First-principles data

Calculations on cubic perovskite TiBaO3 (+1.8% shear deformation between [001] and [110]) with WC yield an orientationally averaged effective hole mass (harmonic average) of 1.101 m₀, an elastic strain energy of 1.625 meV/atom and a stress in shear of 2.288 GPa. With DFT (PBE), we obtain for Ge2N2O [No. 36] (ε_biax = +1% in the (001) plane) an orientationally averaged effective hole mass (harmonic average) of 1.631 m₀, an elastic strain energy of 1.370 meV/atom and an average in-plane stress (tensile positive) of 1.907 GPa. Calculations on Pb3ZrTi2O9 (lead zirconium titanium oxide) [No. 99] (ε_biax = -1.5% in the (001) plane) with DFT (PBEsol) yield an orientationally averaged effective hole mass (harmonic average) of 0.486 m₀, an elastic strain energy of 2.721 meV/atom and an average in-plane stress (tensile positive) of -2.099 GPa. With r2SCAN meta-GGA, we obtain for SiO2 [Cc] (-3% uniaxial strain along [100]) (remark: doubtful) an orientationally averaged effective hole mass (harmonic average) of 2.203 m₀. With DFT (PBEsol), we obtain for PbCdTe2 (lead cadmium telluride) [No. 156] (remark: doubtful) an orientationally averaged effective hole mass (harmonic average) of 0.436 m₀. Calculations on Zn2GaAl3O8 (zinc gallium aluminum oxide) [No. 8] (ε_biax = +2.4% in the (100) plane) with DFT-LDA (remark: doubtful) yield an orientationally averaged effective hole mass (harmonic average) of 1.653 m₀. With PBEsol+D3(BJ)-ATM, we obtain for Al3P2As [No. 156] an orientationally averaged effective hole mass (harmonic average) of 0.313 m₀, a shear modulus (VRH average) of 43.56 GPa, a polycrystalline Young's modulus (Hill) of 111.8 GPa, an elastic constant C11 of 153.1 GPa and an elastic constant C12 of 57.15 GPa. With r2SCAN meta-GGA, we obtain for MgCdSe2 (magnesium cadmium selenide) [No. 156] an orientationally averaged effective hole mass (harmonic average) of 0.432 m₀.